Beryllium at the gallium position complexed with a nitrogen-site vacancy in wurtzite GaN in P6$_{3}$mc (total magnetic moment 0 μB for q = +2 and 1 μB for q = +1) was studied in r2SCAN (remark: one charge is never the lowest (negative U); such barriers missed their lab check, and real ones can be far lower), where its nonradiative electron capture barrier in the Marcus approximation, charge state +2 before capture equals 0.24 eV, its classical h⁺ capture barrier (CCD curve crossing, q$_{initial}$ = +1) equals 0.04 eV and its Marcus-theory energy barrier to hole capture, initial charge +1 equals 0.04 eV. Zirconium at the cadmium position in zinc-blende CdTe (total magnetic moment 0 μB for q = +2 and 1 μB for q = +1) was studied in DD-r²SCAN (remark: such barriers missed their lab check, and real ones can be far lower), where its nonradiative electron capture barrier in the Marcus approximation, charge state +2 before capture equals 0.35 eV, its classical h⁺ capture barrier (CCD curve crossing, q$_{initial}$ = +1) equals 0.55 eV and its Marcus-theory energy barrier to hole capture, initial charge +1 equals 0.48 eV. Zinc at the aluminum position complexed with a hydrogen interstitial in corundum (Al$_{2}$O$_{3}$) (total magnetic moment 2 μB for q = +2 and 1 μB for q = +1) was studied in HISS (remark: it has rearranged away from the named sites; one vibration describes it poorly; from an extrapolated curve; such barriers missed their lab check, and real ones can be far lower), where its Marcus-theory energy barrier to hole capture, initial charge +1 equals 0.09 eV. Within HISS, interstitial As in zinc-blende GaAs in F-43m (net spin 0 μB at charge +1 and 1 μB at charge 0, in a metastable form at charge 0) (remark: one vibration describes it poorly; from an extrapolated curve; such barriers missed their lab check, and real ones can be far lower) is found to have a nonradiative electron capture barrier in the Marcus approximation, charge state +1 before capture of 0.02 eV. A gallium-site vacancy in 3C-GaP (total magnetic moment 3 μB for q = 0 and 2 μB for q = -1) was studied in HISS (remark: the spin is unsure; the carrier changes its orbital on the way; such barriers missed their lab check, and real ones can be far lower), where its nonradiative electron capture barrier in the Marcus approximation, charge state 0 before capture equals 1.66 eV and its Marcus-theory energy barrier to hole capture, initial charge -1 equals 0.12 eV. N on O's site in α-quartz GeO2 in P3121 (net spin 2 μB at charge +1 and 1 μB at charge 0) was studied in HISS (remark: the same atoms are lower as another defect; such barriers missed their lab check, and real ones can be far lower), where its nonradiative electron capture barrier in the Marcus approximation, charge state +1 before capture equals 1.41 eV, its classical h⁺ capture barrier (CCD curve crossing, q$_{initial}$ = 0) equals 0.07 eV and its Marcus-theory energy barrier to hole capture, initial charge 0 equals 0.03 eV. Within HSE06, a boron interstitial in alpha-quartz SiO$_{2}$ in P3$_{2}$21 (total magnetic moment 1 μB for q = 0 and 0 μB for q = -1, metastable configuration at q = 0) (remark: one charge is never the lowest (negative U); other motions may carry the capture; one vibration describes it poorly; such barriers missed their lab check, and real ones can be far lower) is found to have a nonradiative electron capture barrier in the Marcus approximation, charge state 0 before capture of 0.44 eV. Within HSE06, boron at the silicon position complexed with carbon at the silicon position in β-Si$_{3}$N$_{4}$ in P6$_{3}$/m (total magnetic moment 1 μB for q = 0 and 0 μB for q = -1, metastable configuration at q = -1) (remark: the pair isn't bound at some charges; such barriers missed their lab check, and real ones can be far lower) is found to have a Marcus-theory energy barrier to hole capture, initial charge -1 of 0.15 eV. Within DD-r²SCAN, iron at the titanium position in anatase TiO$_{2}$ in I4$_{1}$/amd (total magnetic moment 4 μB for q = 0 and 5 μB for q = -1) (remark: the host also self-traps holes; such barriers missed their lab check, and real ones can be far lower) is found to have a Marcus-theory energy barrier to hole capture, initial charge -1 of 0.00 eV. Within r2SCAN, an oxygen-site vacancy in romarchite (SnO) (total magnetic moment 0 μB for q = +2 and 1 μB for q = +1) (remark: one charge is never the lowest (negative U); the carrier changes its orbital on the way; from an extrapolated curve; such barriers missed their lab check, and real ones can be far lower) is found to have a nonradiative electron capture barrier in the Marcus approximation, charge state +2 before capture of 0.04 eV and a Marcus-theory energy barrier to hole capture, initial charge +1 of 0.09 eV. Within DD-r²SCAN, carbon at the oxygen position complexed with a hydrogen interstitial in monoclinic Ga$_{2}$O$_{3}$ (O site, CN = 3 (Ga), d$_{avg}$ = 1.91 Å, M = 0 μB (q = +1), 1 μB (q = 0), metastable at q = +1) (remark: a lower electronic state was found; one charge is never the lowest (negative U); one vibration describes it poorly; other motions may carry the capture; the host also self-traps holes; from an extrapolated curve; such barriers missed their lab check, and real ones can be far lower) is found to have a Marcus-theory energy barrier to hole capture, initial charge 0 of 0.00 eV. Rhodium at the hafnium position in ordered Hf$_{0.5}$Zr$_{0.5}$O$_{2}$ in Pc (total magnetic moment 0 μB for q = -1 and 1 μB for q = -2) was studied in HSE06 (remark: such barriers missed their lab check, and real ones can be far lower), where its nonradiative electron capture barrier in the Marcus approximation, charge state -1 before capture equals 0.06 eV. Within DD-r²SCAN, As on Si's site next to Cl on C's site in 4H-SiC in P63mc (on the hexagonal site of Si and the quasi-cubic site of C, net spin 1 μB at charge +3 and 0 μB at charge +2) (remark: the pair isn't bound at some charges; other motions may carry the capture; such barriers missed their lab check, and real ones can be far lower) is found to have a nonradiative electron capture barrier in the Marcus approximation, charge state +3 before capture of 1.66 eV. Within HISS, magnesium at the tin position in cassiterite (SnO$_{2}$) (total magnetic moment 3 μB for q = +1 and 2 μB for q = 0) (remark: the same atoms are lower as another defect; the spin is unsure; such barriers missed their lab check, and real ones can be far lower) is found to have a nonradiative electron capture barrier in the Marcus approximation, charge state +1 before capture of 0.47 eV, a classical h⁺ capture barrier (CCD curve crossing, q$_{initial}$ = 0) of 0.01 eV and a Marcus-theory energy barrier to hole capture, initial charge 0 of 0.01 eV. Within r2SCAN, a substitutional aluminum impurity complexed with a chromium interstitial in diamond cubic Si (total magnetic moment 4 μB for q = +1 and 5 μB for q = 0) (remark: such barriers missed their lab check, and real ones can be far lower) is found to have a nonradiative electron capture barrier in the Marcus approximation, charge state +1 before capture of 1.70 eV and a Marcus-theory energy barrier to hole capture, initial charge 0 of 0.03 eV. Silver at the indium position in c-In$_{2}$O$_{3}$ (at the In site with 6 O neighbors (average distance 2.18 Å), spin moment 0 μB in the +2 charge state and 1 μB in the +1 charge state) was studied in HISS (remark: a lower electronic state was found; such barriers missed their lab check, and real ones can be far lower), where its nonradiative electron capture barrier in the Marcus approximation, charge state +2 before capture equals 0.71 eV. Within DD-r²SCAN, tin at the gallium position complexed with an indium-site vacancy in InGaZnO$_{4}$ in P2/m (with an ordered cation distribution, In sublattice site surrounded by 6 O at 2.19 Å on average, net spin moment 2 μB when the charge is +2 and 1 μB when it is +1) (remark: the same atoms are lower as another defect; such barriers missed their lab check, and real ones can be far lower) is found to have a nonradiative electron capture barrier in the Marcus approximation, charge state +2 before capture of 0.50 eV and a Marcus-theory energy barrier to hole capture, initial charge +1 of 0.00 eV. Within DD-r²SCAN, magnesium at the aluminum position complexed with a hydrogen interstitial in 2H-AlN (total magnetic moment 0 μB for q = 0 and 1 μB for q = -1, metastable configuration at q = -1) (remark: one charge is never the lowest (negative U); one vibration describes it poorly; from an extrapolated curve; such barriers missed their lab check, and real ones can be far lower) is found to have a nonradiative electron capture barrier in the Marcus approximation, charge state 0 before capture of 0.32 eV. Arsenic at the oxygen position in B4 ZnO (total magnetic moment 2 μB for q = +1 and 1 μB for q = 0) was studied in HSE06 (remark: such barriers missed their lab check, and real ones can be far lower), where its nonradiative electron capture barrier in the Marcus approximation, charge state +1 before capture equals 0.11 eV and its Marcus-theory energy barrier to hole capture, initial charge 0 equals 0.18 eV. Manganese at the aluminum position in rhombohedral LaAlO$_{3}$ (total magnetic moment 3 μB for q = +1 and 4 μB for q = 0) was studied in DD-r²SCAN (remark: the carrier changes its orbital on the way; such barriers missed their lab check, and real ones can be far lower), where its nonradiative electron capture barrier in the Marcus approximation, charge state +1 before capture equals 0.66 eV, its classical h⁺ capture barrier (CCD curve crossing, q$_{initial}$ = 0) equals 0.53 eV and its Marcus-theory energy barrier to hole capture, initial charge 0 equals 0.37 eV. Iron at the silicon position in Si$_{2}$N$_{2}$O in Cmc2$_{1}$ (total magnetic moment 3 μB for q = +1 and 4 μB for q = 0) was studied in DD-r²SCAN (remark: the spin is unsure; such barriers missed their lab check, and real ones can be far lower), where its Marcus-theory energy barrier to hole capture, initial charge 0 equals 0.00 eV. Nitrogen at the oxygen position in A-La$_{2}$O$_{3}$ (total magnetic moment 0 μB for q = +7 and 1 μB for q = +6, metastable configuration at q = +6) was studied in HISS (remark: it has rearranged away from the named sites; one charge is never the lowest (negative U); an unsure charge correction; such barriers missed their lab check, and real ones can be far lower), where its nonradiative electron capture barrier in the Marcus approximation, charge state +7 before capture equals 0.03 eV. Carbon at the oxygen position complexed with silicon at the hafnium position in monoclinic HfO$_{2}$ in P2$_{1}$/c (at the O site with 4 Hf neighbors (average distance 2.20 Å), spin moment 0 μB in the 0 charge state and 1 μB in the -1 charge state) was studied in HSE06 (remark: it has rearranged away from the named sites; one charge is never the lowest (negative U); a lower electronic state was found; one vibration describes it poorly; the host also self-traps holes; from an extrapolated curve; such barriers missed their lab check, and real ones can be far lower), where its Marcus-theory energy barrier to hole capture, initial charge -1 equals 0.08 eV. La on Ca's site in CaF2 in Fm-3m (net spin 1 μB at charge 0 and 0 μB at charge -1, in a metastable form at charge -1) was studied in r2SCAN (remark: one charge would lose its carrier to a band; from an extrapolated curve; such barriers missed their lab check, and real ones can be far lower), where its nonradiative electron capture barrier in the Marcus approximation, charge state 0 before capture equals 0.41 eV.